Computed values

HISS+SOC predicts that a (100) slab of K2HOBr [P21/m] (film thickness 12.6 Å) has an ionisation energy of 6.1 eV.

HSE gives the (110) surface of GdCrO4 [I41/amd] (10.1 Å film) a highest spin magnetic moment among all atomic sites of 6.947 Bohr magnetons.